DFT results

Formula & Symmetry & Functional & Volume [Å³/atom] \\
\hline
Ni8CoMn3 & P4/mmm & SevenNet-l3i5 (machine-learned potential) & 11.3 \\